1. triclinic SmBO3, point defect N_O, site 2i at 0.38 0.83 0.8: r2SCAN with HSE06 band edges FWHM at 300 K of the luminescence from electron capture by a centre of charge 0 0.76 eV
2. BaZn3(BO3)2F2 (space group P-3), (10-10) surface, ending in ZnF (out of ZnBF) over O, B (out of ZnBF) and O, from the bulk band edges: r²SCAN E_vac − E_VBM 7.68 eV
3. La2(HPO3)3·H2O (space group C2/c), (100) surface plane, terminated by HO over H: r²SCAN position of filled surface states above the valence band edge 0.27 eV, tensile surface stress τ averaged over in-plane directions 0.4 N/m
4. NiRh4Al3 (space group P4/mmm), (001) surface plane, terminated by 2 Rh over 2 Al and, on the other side, terminated by NiAl over 2 Rh: r²SCAN surface energy γ̄ (mean of top and bottom surfaces) 2.57 J/m2, mean surface stress (fxx + fyy)/2 (tension positive) 2.5 N/m
5. diopside (CaMgSi2O6) (space group C2/c), point defect Va_Si, in the growth that favours it most: r2SCAN with HSE06 band edges formation energy (EF = Eg/2) 4.15 eV
6. α-Si3N4, point defect B_Si, site 6c at 0.09 0.83 0.29: HSE (remark: further charges may be stable) FWHM at 300 K of the luminescence from electron capture by a centre of charge 0 0.67 eV
7. Pb0.938Cr0.062S (space group Fm-3m), random substitutional alloy: r2SCAN+rVV10 enthalpy of formation -0.66 eV per atom
8. Mg2TeSe (space group P3m1), Se vacancy: r2SCAN+rVV10 with HSE06 band edges E_ZPL (electron capture, initial charge +1) 1.42 eV, reorganization energy for electron capture by the q = +1 defect 0.87 eV, average phonon energy for electron capture in charge state +1 19 meV, lower bound on the Huang–Rhys factor S for electron capture in charge state +1 46.0, classical CC-diagram barrier to nonradiative electron trapping by a defect of charge +1 0.09 eV, photoluminescence peak energy for radiative recombination of a conduction-band electron with the defect in charge state +1 0.56 eV
9. zircon-type HoAsO4, point defect As_i: r2SCAN with HSE06 band edges (remark: 4f levels left out) transition level ε(0/-) measured from the VBM 4.54 eV, transition level ε(0/-) measured down from the CBM 1.53 eV
10. CdZn4Te4S (space group Imm2), Cd_Zn + Zn_Cd antisite pair, charge: 0: r2SCAN+rVV10 E_f (close antisite pair) 0.14 eV
11. Y4Ga2O9 (space group P2_1/c), point defect Va_O, site 4e at 0.32 0.73 0.39, in the growth that favours it most: r2SCAN with HSE06 band edges (remark: further charges may be stable) defect formation energy of the +2 charge state for EF at the valence band edge -5.63 eV, defect formation energy of the +1 charge state for EF at the valence band edge -2.08 eV, defect formation energy of the 0 charge state for EF at the valence band edge 0.16 eV
12. Mg2ZnSe2S (space group Cmc2_1), point defect Li_Mg: r2SCAN with HSE06 band edges (remark: further charges may be stable) number of unpaired electrons in the 0 charge state 1, number of unpaired electrons in the -1 charge state 0.00
13. L12 TaRh3 (space group Pm-3m), (100) surface plane, terminated by a half-occupied layer of Rh over TaRh: r²SCAN work function 4.20 eV
14. Mg3HgS4 (space group Pmn2_1), (010) surface plane, terminated by MgHgS2 over Mg2S2: r²SCAN change in distance of the outermost S atoms from the slab midplane on relaxation 0.13 Å, change in distance of the outermost Mg atoms from the slab midplane on relaxation -0.47 Å, change in distance of the outermost Hg atoms from the slab midplane on relaxation -0.58 Å
15. Ta5Si (space group Cmmm), (001) surface plane, terminated by a half-occupied layer of Ta2Si over 3 Ta: r²SCAN change in distance of the outermost Ta atoms from the slab midplane on relaxation -0.25 Å, change in distance of the outermost Si atoms from the slab midplane on relaxation -0.30 Å
16. LaAgOTe (space group P4/nmm), Te on O's site: r2SCAN with HSE06 band edges (remark: further charges may be stable) transition level ε(+/0) measured from the VBM 0.19 eV, transition level ε(+/0) measured down from the CBM 2.21 eV, transition level ε(0/2-) measured from the VBM 2.00 eV, transition level ε(0/2-) measured down from the CBM 0.40 eV
17. VNiP (space group Pnma): r²SCAN enthalpy of formation -0.83 eV per atom
18. angelellite (Fe4O3(AsO4)2) (space group P-1), (10-2) surface, ending in O over O and O, from the bulk band edges: r2SCAN+U electron affinity (EA) 5.02 eV
19. CaZn2As2 (space group P-3m1), (0001) surface plane, terminated by Zn over As: r²SCAN surface energy σ 0.51 J/m2
20. CuMnTeO6 (space group P4_2nm), (100) surface plane, terminated by 3 O over CuMnTe: r²SCAN tensile surface stress τ averaged over in-plane directions 1.6 N/m
21. Sm2Ti2O5S2 (space group I4/mmm), Al on Ti's site, in the growth that favours it most: r2SCAN with HSE06 band edges defect formation energy of the 0 charge state for EF at the valence band edge 1.41 eV, defect formation energy of the -1 charge state for EF at the valence band edge 1.41 eV
22. Eu2SiN3 (space group Cmce), (010) surface plane, terminated by Eu over N: r²SCAN tensile surface stress τ averaged over in-plane directions 2.3 N/m
23. stannite Cu2HgGeS4, (110) surface plane, terminated by a half-occupied layer of Cu over S, from the bulk band edges: r²SCAN E_vac − E_VBM 5.49 eV
24. monoclinic Ga2O3, point defect Ti_Ga: r²SCAN transition level ε(+/0) measured from the VBM 2.99 eV